{"formula": "a-Al2O3 with a surface OH coverage of 7.2 per nm²", "case": "reaction Mo(CO)6 → Mo(CO)5* + CO at a full inhibitor layer of isopropanol (bound by iPrOH + OH* → C3H7O* + H2O; 3.6 per nm²), 1.11 nm² supercell, gas pressure 10 Pa", "xc": "transition-state theory on ωB97M-V//r2SCAN+rVV10", "remark": "not checked against measurements; a surface atom is drawn up, over an unknown barrier; from a constrained structure, not a true saddle; one patch of a glass that a learned potential made; the slab has a lower form; with estimated vibrations", "log10 of the rate constant of the reaction from the adsorbed state in s⁻¹ (250 °C)": -32.4}
{"formula": "amorphous Si3N4 surface with 4.3 NH2 nm⁻² and 4.3 NH nm⁻²", "case": "reaction Mo(CO)6 → MoC6O6(NH2)* (in which the surface's Si-N bond parts, with what it took from the surface in brackets) at a full inhibitor layer of HCOOH (bound by HCOOH + NH2* → CHO2* + NH3; 4.3 per nm²), less one molecule per cell,, 1.16 nm² supercell, gas pressure 10 Pa", "xc": "transition-state theory on optB88-vdW//r2SCAN+rVV10", "remark": "not checked against measurements; an unconfirmed saddle; its edge-sharing tetrahedra may be unusually reactive; one patch of a glass that a learned potential made; the slab has a lower form; with estimated vibrations", "log10 of the rate constant of the reaction from the adsorbed state in s⁻¹ (250 °C)": -2.5}
{"formula": "bare W(110)", "case": "reaction HfCp(NMe2)3 → C11H22HfN3* + H* (by C-H scission; HfCp(NMe2)3 = (cyclopentadienyl)tris(dimethylamido)hafnium) at a full inhibitor layer of hexanethiol (bound by HexSH → C6H13S* + ½ H2; 6.1 per nm²), 1.48 nm² cell, gas at 10 Pa", "xc": "transition-state theory on rev-vdW-DF2//r2SCAN+rVV10", "remark": "not checked against measurements; from a constrained structure, not a true saddle; other bonds change too; the inhibitors move aside, over an unknown barrier; with estimated vibrations", "log10 of the rate constant of the reaction from the adsorbed state in s⁻¹ (250 °C)": -106.8}
{"formula": "bare Mo(110) surface", "case": "reaction Ru(tmm)(CO)3 → Ru(tmm)(CO)2* + CO* (Ru(tmm)(CO)3 = tricarbonyl(trimethylenemethane)ruthenium) at a full inhibitor layer of trimethoxy(propyl)silane (bound by Si(nPr)(OMe)3 → SiC5H13O2* + CH2O* + ½ H2; 2.0 per nm²), 1.54 nm² supercell, gas pressure 10 Pa", "xc": "transition-state theory on rev-vdW-DF2//r2SCAN+rVV10", "remark": "not checked against measurements; from a constrained structure, not a true saddle; the inhibitors move aside, over an unknown barrier; the top may be a constrained point on the way into the layer; with estimated vibrations", "log10 of the rate constant of the reaction from the adsorbed state in s⁻¹ (250 °C)": 1.2}
{"formula": "a-SiO2 with a surface OH coverage of 4.1 per nm²", "case": "reaction HCOOH → O2CH* + H* (by O-H scission, opening one of the surface's Si-O bonds), 1.45 nm² supercell, gas pressure 10 Pa", "xc": "transition-state theory on rev-vdW-DF2//r2SCAN+rVV10", "remark": "this method missed its lab check on sticking probabilities; a lower path may exist; one patch of a glass that a learned potential made; the slab has a lower form; with estimated vibrations", "log10 of the rate constant of the reaction from the adsorbed state in s⁻¹ (250 °C)": 1.1}
{"formula": "bare TiN(100)", "case": "reaction [C5H4N]* + Ru(chd)(CO)3 → [C5H4N]Ru(chd)(CO)2* + CO (Ru(chd)(CO)3 = tricarbonyl(1,3-cyclohexadiene)ruthenium) at a full inhibitor layer of pyridine (bound by pyridine → C5H4N* + ½ H2; 4.5 per nm²), less one molecule per cell,, 1.78 nm² cell, gas at 10 Pa", "xc": "transition-state theory on optB88-vdW//r2SCAN+rVV10", "remark": "not checked against measurements; a spectator ligand has slipped on or left its metal; from a constrained structure, not a true saddle; other bonds change too; with estimated vibrations", "log10 of the rate constant of the reaction from the adsorbed state in s⁻¹ (250 °C)": -12.7}
{"formula": "a-TiO2 with a surface OH coverage of 4.1 per nm²", "case": "reaction Ru(tmm)(CO)3 → Ru(tmm)(CO)2* + CO (Ru(tmm)(CO)3 = tricarbonyl(trimethylenemethane)ruthenium) at a full inhibitor layer of trimethoxy(propyl)silane (bound by Si(nPr)(OMe)3 + H* → SiC5H13O2* + CH4O; 2.0 per nm²), 1.46 nm² supercell, gas pressure 10 Pa", "xc": "transition-state theory on ωB97M-V//r2SCAN+rVV10", "remark": "not checked against measurements; its electronic state is in doubt; one patch of a glass that a learned potential made; with estimated vibrations", "log10 of the rate constant of the reaction from the adsorbed state in s⁻¹ (250 °C)": -3.7}
{"formula": "amorphous HfO2 with 6.7 OH per nm²", "case": "reaction O-[C6H11]* + Ru(EtCp)2 → O-Ru(EtCp)* + [C6H11]EtCp (Ru(EtCp)2 = bis(ethylcyclopentadienyl)ruthenium) at a full inhibitor layer of 3-hexyne (bound by hexyne + H* → C6H11*; 2.5 per nm²), less one molecule per cell,, 1.19 nm² cell, gas at 10 Pa", "xc": "transition-state theory on rev-vdW-DF2//r2SCAN+rVV10", "remark": "not checked against measurements; crowded by its periodic images; one patch of a glass that a learned potential made; with estimated vibrations", "log10 of the rate constant of the reaction from the adsorbed state in s⁻¹ (250 °C)": -18.7}
{"formula": "bare Ru(0001) surface", "case": "reaction [C2H3N3]* + Ru(tmm)(CO)3 → [C2H3N3]Ru(tmm)(CO)2* + CO (Ru(tmm)(CO)3 = tricarbonyl(trimethylenemethane)ruthenium) at a full inhibitor layer of 1,2,4-triazole (bound by triazole → C2H3N3*; 3.8 per nm²), 1.57 nm² supercell, gas pressure 10 Pa", "xc": "transition-state theory on rev-vdW-DF2//r2SCAN+rVV10", "remark": "not checked against measurements; from a constrained structure, not a true saddle; with estimated vibrations", "log10 of the rate constant of the reaction from the adsorbed state in s⁻¹ (250 °C)": -3.5}
{"formula": "(2×1)-reconstructed Si0.5Ge0.5(100) with each dimer atom capped by one Cl", "case": "reaction AsH3 → AsH2* + H*, 1.22 nm² supercell, gas pressure 10 Pa", "xc": "transition-state theory on ωB97M-V//r2SCAN+rVV10", "remark": "r2SCAN+rVV10 missed its lab check on sticking probabilities; one random arrangement of the alloy; with estimated vibrations", "log10 of the rate constant of the reaction from the adsorbed state in s⁻¹ (250 °C)": -6.3}
{"formula": "bare Cu(111) surface", "case": "reaction HfCp2Me2 → Hf(C5H5)Me2* + C5H5* (HfCp2Me2 = bis(cyclopentadienyl)dimethylhafnium), 0.88 nm² supercell, gas pressure 10 Pa", "xc": "transition-state theory on rev-vdW-DF2//r2SCAN+rVV10", "remark": "this method missed its lab check on sticking probabilities; crowded by its periodic images; with estimated vibrations", "log10 of the rate constant of the reaction from the adsorbed state in s⁻¹ (250 °C)": -1.5}
{"formula": "amorphous MoO3 with 4.1 OH per nm² (a model of molybdenum's native oxide)", "case": "reaction Ru(EtCp)2 → C14H17Ru* + H* (by C-H scission; Ru(EtCp)2 = bis(ethylcyclopentadienyl)ruthenium), 1.46 nm² cell, gas at 10 Pa", "xc": "transition-state theory on rev-vdW-DF2//r2SCAN+rVV10", "remark": "this method missed its lab check on sticking probabilities; a lower path may exist; an electron probably moves on adsorption; its electronic state is in doubt; one patch of a glass that a learned potential made; the adsorbed molecule is an ion; with estimated vibrations", "log10 of the rate constant of the reaction from the adsorbed state in s⁻¹ (250 °C)": -1.5}